Simulation summary

F⁻ binding to [V(H2O)6]³⁺ in water to give [VF(H2O)5]²⁺ and H2O
functional: ωB97M-V/SMD//B3LYP-D4 with no outer waters
remark: this method missed its lab check; the method's mean absolute error on like measurements is 8.1 log units
base-10 logarithm of the binding constant K at 25 °C: 26.0
standard molar Gibbs energy of reaction at 25 °C: -148.2 kJ mol⁻¹

amorphous InGaZnO4 with a surface OH density of 6.9 nm⁻², O atom (in Cl2HOZr; bonded to H and Zr, and to In of the surface) of the adsorbed product of the step O-ZrCl3* + H2O → O-ZrCl2(OH)* + HCl (earlier: ZrCl4 binds at O-H and loses Cl as HCl), adsorbed at a surface density of 0.86 × 10¹⁴ per cm²
functional: HSE06 ΔSCF on r2SCAN+rVV10 geometries
remark: its lab check passed, but had no case like this; one small patch, and a learned potential made the glass; the surface is metastable, as it has a lower form; the product may have lower forms
O 1s core-level binding energy (CLBE, from the surface's pre-adsorption vacuum level, aligned to one measured peak): 536.22 eV
O 1s core-level shift with respect to the substrate line: 1.68 eV

TiO2 in the rutile structure with Al on 2 of the Ti sites and 1 O site left vacant in 8 formula units, film orientation: (110), strain: 50% of that for lattice match to IrO2, configuration: lowest-energy found, space group: Cm, axes: ideal rutile (a ≤ b)
functional: r2SCAN+rVV10
remark: not checked against measurements
lattice constant a: 4.491 Å
unit cell parameter b: 4.491 Å
length of lattice vector c: 3.058 Å
volume per formula unit: 30.82 Å^3
max(abs(α − 90°), abs(β − 90°), abs(γ − 90°)): 1.4 °

amorphous gallium zinc oxide with an atomic Ga:Zn ratio of 5:1, Ga atom (neighbours O at 1.82, 1.86, 1.90 and 1.99 Å; nearest metal Ga at 2.93 Å; 1.94 Å from the defect) at an O vacancy (charge +1; the missing O was bonded to 3 Ga; nearest metals Ga at 1.8 Å, Ga at 1.9 Å, Ga at 2.9 Å, Zn at 3.7 Å and Ga at 3.7 Å)
functional: r²SCAN
remark: not checked against measurements; a learned potential made the glass; this method's Ga and In couplings were 30 to 70% too small in two measured radicals; the isotropic part lacks core polarization; this form is never the stable one in HSE06
Fermi contact term of the ⁶⁹Ga nucleus: 206 MHz
principal value of A(⁶⁹Ga) with the smallest magnitude: 192 MHz
intermediate-magnitude principal component of the gallium-69 hyperfine interaction: 195 MHz
principal value of A(⁶⁹Ga) with the largest magnitude: 229 MHz

molybdenum nitride Mo2N (I41/amd), self-supporting film (orientation (101), thickness 0.37 nm), 6 atomic layers, Mo termination top and bottom, bulk-truncated d12 = 0.94 Å to the mixed Mo/N layer, 300 K, I ∥ [010]
functional: r²SCAN
remark: not checked against measurements; magnetic here, unlike the bulk, perhaps spuriously
ballistic conductance per unit width: 3.10 G₀/nm
ballistic conductance normalised to cross-sectional area: 0.641 ×10¹⁵ S/m²
area-normalized ballistic conductance relative to bulk: 0.695
fraction of bulk conductivity at the same constant scattering time: 0.588
majority-spin ballistic conductance fraction G_maj/(G_maj + G_min): 44 %

a 6-atom Au cluster on bare α-Al2O3(0001), lowest heaped or upright form
functional: r2SCAN+rVV10
minimum intra-cluster Au-Au bond length: 2.55 Å
minimum distance to surface O atoms: 2.13 Å
cluster net charge from Bader analysis: -0.35 e
total Hirshfeld spin moment of the cluster: 0.0 μ_B
adhesion energy relative to the free cluster frozen in its supported geometry (positive = bound): 4.45 eV

Ni atom inserted into amorphous SiO2, charge state +1, averaged over the lowest-energy site in each cell
functional: r²SCAN
remark: this method missed its lab check; a learned potential made the glass
distance from Ni to its nearest neighbor: 2.03 Å

zircon (ZrSiO4), Va_O defect, charge +2, atom: Si with 4 O at 1.60 to 1.75 Å, 2.5 Å from the defect
functional: r²SCAN
ground-state q_Bader(Si): 3.16 e
change in Si Bader charge relative to the perfect crystal: -0.03 e